{"formula": "amorphous SiO2 with 4.1 OH per nm²", "case": "reaction O-H* + SiHCl3 → O-SiHCl2* + HCl, 1.45 nm² cell", "xc": "r2SCAN+rVV10", "remark": "one patch of a glass that a learned potential made; the reference surface relaxed to a lower form; the slab has a lower form", "d(Si–O) of the new bond in the product [Å]": 1.60}